Calculated properties

Task: estimate the PBEsol+D3 result for P substituting for S (site 3 of 8) in Mg2HgZn5S8 (space group P3m1) (1 in 24) (remark: doubtful).
Answer: net spin moment of the cell 0.221 μB and largest spin moment on one atom 0.087 μB

Q: What does r²SCAN+D3(BJ)-ATM give for Ag substituting for Ca in Ca2SiS4 (space group Fddd) (1 in 8)?
A: The net spin moment of the cell is 1 μB and the largest spin moment on one atom is 0.235 μB.

Q: What does PBEsol+SOC give for the As_O defect (site 1 of 4) in MgNiP₂O₇ (space group C2, No. 5) (on 1 of 21 sublattice sites)?
A: The net spin moment of the cell is 6.99 μB, the largest spin moment on one atom is 1.637 μB and the largest orbital moment on one atom, in size is 0.176 μB.

Q: What does DFT-r2SCAN give for the Mn_Bi defect in Bi₂O₂Te (space group I4/mmm, No. 139) (on 1 of 10 sublattice sites)?
A: The net spin moment of the cell is 4 μB and the largest spin moment on one atom is 3.364 μB.

Q: What does DFT-PBEsol give for the O_P defect (site 1 of 2) in Al₂PN (space group Cm, No. 8) (on 1 of 9 sublattice sites) (remark: doubtful: the cell isn't fully relaxed)?
A: The net spin moment of the cell is 0.710 μB and the largest spin moment on one atom is 0.066 μB.

Q: What does r²SCAN+rVV10 give for the I_S defect (site 1 of 4) in 8H-ZnS (space group P6₃mc, No. 186) (on 1 of 32 sublattice sites) (remark: doubtful: the moment doesn't fit the electron count, so bands are partly filled on this k-mesh)?
A: The net spin moment of the cell is 0.778 μB and the largest spin moment on one atom is 0.050 μB.

Q: What does DFT-HSE06 give for the Fe_Mn defect in MnPdTe (space group R3m, No. 160) (on 1 of 8 sublattice sites)?
A: The net spin moment of the cell is 1.152 μB and the largest spin moment on one atom is 4.432 μB.

Task: estimate the DFT-r2SCAN result for the Li_Al defect (site 2 of 2) in rhombohedral Al₄C₃ (space group R3̄m, No. 166) (on 1 of 16 sublattice sites) (remark: doubtful: the moment doesn't fit the electron count, so bands are partly filled on this k-mesh).
Answer: net spin moment of the cell 0.686 μB and largest spin moment on one atom 0.192 μB

Q: What does MGGAC give for Pb substituting for Na in NaLiS (space group P4/nmm) (25% Pb)?
A: The net spin moment of the cell is 0.992 μB and the largest spin moment on one atom is 0.331 μB.

Task: estimate the WC result for La substituting for Zr (4-fold site) in Zr3GeO8 (space group I-42m) (1 in 6).
Answer: net spin moment of the cell 0.988 μB and largest spin moment on one atom 0.097 μB

Task: estimate the DFT-PBEsol result for the Pd_Al defect in rhombohedral BiAlO₃ (space group R3c, No. 161) (on 1 of 8 sublattice sites).
Answer: net spin moment of the cell 1 μB and largest spin moment on one atom 0.548 μB

Q: What does DFT-PBEsol give for Ga substituting for Si in Cu2FeSiSe4 (space group Fmm2) (1 in 4) (remark: doubtful)?
A: The net spin moment of the cell is 0.095 μB and the largest spin moment on one atom is 3.096 μB.